Simulation summary

Q: What does PBE0-D3(BJ)/SMD//B3LYP-D4 give for the bond-breaking attack of two HF on the Si–Si bond of the Si model cluster SiH(SiH$_3$)$_2$-SiH$_3$ in water (3 further explicit waters, etchant at 1 mol/L, its parts already together, associative path) (remark: this method missed its lab check)?
A: The Gibbs energy of the reactant complex relative to the separated reactants (25 °C) is 31.1 kJ/mol, the Gibbs energy of the first transition state relative to the separated reactants (Si-F forms and 2 H transfers, 25 °C) is 120.7 kJ/mol, the Gibbs energy of the intermediate relative to the separated reactants (adduct, 25 °C) is 103.7 kJ/mol, the Gibbs energy of the second transition state relative to the separated reactants (Si-Si breaks and H transfer, 25 °C) is 139.8 kJ/mol and the Gibbs energy of the product complex relative to the separated reactants (25 °C) is -6.3 kJ/mol.

Q: What does RPBE on r²SCAN+rVV10 geometries give for Mn adatom on free-standing O-doped 1H-WS$_2$ monolayer (one upper-face S replaced by O) (remark: the same calculation in r2SCAN+rVV10 missed its lab check)?
A: The binding energy (at its deepest site, against the free atom, positive if bound) is 0.32 eV, the energy relative to the free atom (at the transition state for passing through) is 3.17 eV, the energy relative to an adatom on the pristine sheet (at its deepest site) is -0.37 eV and the energy relative to an adatom on the pristine sheet (at the transition state for passing through) is 3.12 eV.